Q: What does r2SCAN+rVV10 give for an unsupported 5-cation-layer Hf0.5Zr0.5O2 (211) slab cleaved from the antipolar Pbca phase (8 H2O adsorbed on each side of the slab per 90 Å² cell, Hf and Zr on alternating planes, indexed to a 10.0 × 5.2 × 5.1 Å bulk cell) (remark: not checked against measurements)?
A: The surface stress component parallel to the 7.29 Å lattice vector (positive = tensile) is 0.61 N/m, the surface stress perpendicular to the 7.29 Å cell edge (tensile positive) is -0.02 N/m and the absolute value of the shear surface stress τ_xy with x parallel to the 7.29 Å lattice vector is 0.02 N/m.